a free-standing (011) film of 8 cation layers cut from polar orthorhombic (Pca21) Hf0.5Zr0.5O2 (polar axis c, Hf and Zr in alternate planes, with 3 H2O taken up on each face and 1 × (H⁺ taken off on the positive face and H⁺ added on the negative face) per 37 Å² cell) was studied in r2SCAN+rVV10 (remark: not checked against measurements), where its cation sublattice layer spacing L7–L8 (L1 at the positive face of the polarization P) equals 1.714 angstrom.
a freestanding (-101)-oriented monoclinic ZrO₂ (P21/c) thin film with a thickness of 8 cation layers (surface loading of 3 NH₃ for every 35 Å² of each face) was studied in r2SCAN+rVV10 (remark: not checked against measurements; some molecules are loosely bound and turn easily; sensitive to the arrangement of H), where its interlayer spacing between cation layers 7 and 8 (numbered from the surface with the higher vacuum level) equals 1.933 angstrom.